formula & symmetry & system & theory & remark & result & lab value \\
\hline
tetragonal MnFe$_{5}$Ni & I4mm & - & SOGGA & doubtful & calculated E$_{gap}$ 0.00 eV & - \\
monoclinic Sr$_{2}$PtZn (010) surface & P2$_{1}$/m & 6.6 Å film & HSE06 & - & DOS near E$_{F}$ (about ±0.2 eV) 0.372 states/eV per atom & - \\
tetragonal La$_{2}$Ru$_{2}$GeSi & P4mm & neutral Ge-on-Si antisite, 24-atom cell, from the pure elements & HSE06 & doubtful: it includes the strain energy of another functional's geometry & ΔE$_{f}$ 0.31 eV & - \\
Pd6Ag2B & Fm-3m & neutral Ag vacancy, 36-atom cell & r2SCAN & - & average outward breathing displacement of the defect's nearest neighbours -0.026 Å; largest host-atom relaxation distance 0.028 Å & - \\
monoclinic LaNi$_{2}$O$_{4}$ & C2/c & Mg substituting for La, 1 in 4 & HSE06 & doubtful: the cell isn't fully relaxed & substitutional energy 4.24 eV & - \\
zinc tungsten oxide & - & (001) film, about 8 Å thick ({101} on the underlying tetragonal axes), with Se for the outermost O & PBEsol & - & electron affinity (EA) 5.69 eV & - \\
triclinic Ba$_{5}$Mg$_{4}$In$_{4}$ & P$\bar{1}$ & neutral H interstitial defect, 26-atom cell, from the pure elements & vdW-DF-cx & doubtful: it includes the strain energy of another functional's geometry & ΔE$_{f}$ -0.93 eV & - \\
monoclinic HfZrTiNi$_{4}$As$_{4}$ & Pm & Nb substituting for Ti, 1 in 4 & r2SCAN & - & DOS near E$_{F}$ (about ±0.4 eV) 0.393 states/eV per atom & - \\
monoclinic In$_{4}$Ga$_{2}$PAs$_{5}$ & C2 & neutral vacancy on the In sublattice (next to 4 As), 36-atom cell, from the pure elements & PBEsol & - & ΔE$_{f}$ 3.01 eV & - \\
tetragonal CoCu$_{3}$Al$_{5}$ & I$\bar{4}$m2 & - & PET-OMat-S (machine-learned potential) & - & lowest Γ-point phonon frequency excluding acoustic modes (imaginary reported as negative) 72.04 cm⁻¹ & - \\
tetragonal In$_{8}$Al & I4/mmm & - & PET-MAD-S 1.6 (machine-learned potential) & without LO-TO splitting & ω$_{max}$(Γ) 131 cm⁻¹ & - \\
Zr4C2NO & R-3m & neutral H interstitial, 32-atom cell & HSE06 & - & DOS near E$_{F}$ (about ±0.4 eV) 0.247 states/eV per atom & - \\
tetragonal Ag$_{9}$In$_{2}$Ga & P4/mmm & neutral vacancy on the In sublattice, 24-atom cell, from the pure elements & HSE06 & doubtful: it includes the strain energy of another functional's geometry & ΔE$_{f}$ 0.73 eV & - \\
cubic Pt$_{7}$Cu & Fm$\bar{3}$m & - & OFR2 & - & DOS near E$_{F}$ (about ±0.4 eV) 1.205 states/eV per atom & - \\
rhombohedral WPt$_{5}$ & R32 & neutral vacancy on the Pt sublattice (next to 9 Pt and 3 W), 24-atom cell & PBEsol & - & DOS near E$_{F}$ (about ±0.4 eV) 0.843 states/eV per atom & - \\
rock-salt YP & Fm-3m & Te substituting for P, 1 in 16 & PBEsol & - & substitutional energy 0.26 eV & - \\
rhombohedral NiAgCu$_{4}$Al$_{2}$ & R3m & - & EAM (force field) & - & lowest Γ-point phonon frequency excluding acoustic modes (imaginary reported as negative) 65.06 cm⁻¹ & - \\
tetragonal BaRuO$_{4}$ & I4$_{1}$/a & - & PBEsol & not the ground state & total magnetic moment per atom 0.33 Bohr magnetons per atom & - \\
tetragonal B$_{4}$CO$_{4}$ (110) surface & I$\bar{4}$ & 16.1 Å film & LDA & - & electron affinity (EA) 3.27 eV & - \\
tetragonal trinickel boride & I$\bar{4}$ & - & HSE06 & - & calculated E$_{gap}$ 0.00 eV & Ni3B (Pnma): band gap = 0 eV (a metal, no gap) \\
hexagonal dinickel silicide (10$\bar{1}$0) surface & P$\bar{6}$2m & 22.1 Å film & HSE03 & - & E$_{vac}$ − E$_{F}$ 4.95 eV & Ni2Si (Pnma): work function = 4.94 eV \\
monoclinic Ni$_{6}$V$_{6}$O$_{20}$Cl & C2 & - & r²SCAN+rVV10 & - & largest on-site spin moment 1.675 μB & - \\
orthorhombic Ba$_{4}$SbS$_{2}$ (110) surface & Cmcm & 8.9 Å film & r2SCAN & doubtful: the gap is so narrow that the bands may be crossed or inverted & calculated minimum direct band gap 0.160 eV & - \\
α-molybdenum diboride & P6/mmm & Pd substituting for Mo, 12.5% Pd & HSE12 & - & DOS near E$_{F}$ (about ±0.4 eV) 0.302 states/eV per atom & - \\
orthorhombic LuCoH$_{3}$ & Cmcm & neutral vacancy on the H sublattice (4-fold site), 30-atom cell & HISS & - & DOS near E$_{F}$ (about ±0.4 eV) 0.089 states/eV per atom & - \\
rhombohedral LiAuH$_{2}$ (11$\bar{2}$0) surface & R$\bar{3}$m & 11.0 Å film & rev-vdW-DF2 & doubtful: it includes the strain energy of another functional's geometry & surface formation energy 0.49 J/m^2 & - \\
KGeF2Cl & P21/m & neutral F vacancy, 40-atom cell, from the pure elements & PBEsol & - & ΔE$_{f}$ 4.75 eV & - \\
tetragonal MgNi$_{2}$Ga (110) surface & P4/mmm & 4.1 Å film & MS-PBEl & - & E$_{vac}$ − E$_{F}$ 4.19 eV & - \\
cubic TiAu$_{2}$Al & Fm$\bar{3}$m & - & OFR2 & - & DOS near E$_{F}$ (about ±0.4 eV) 0.600 states/eV per atom & - \\
MgCd3Zn2Te6 & Cm & - & r2SCAN & - & E$_{f}$ -0.63 eV/atom & - \\
monoclinic ordered Sn$_{0.4}$Ge$_{0.3}$Si$_{0.3}$ & Cm & - & rSCAN & - & calculated ε(lowest unoccupied) − ε(highest occupied) 0.000 eV & - \\
monoclinic Mn$_{3}$Co$_{2}$ (001) surface & C2/c & 8.7 Å film & LDA & doubtful & total magnetic moment per atom 0.76 Bohr magnetons per atom & - \\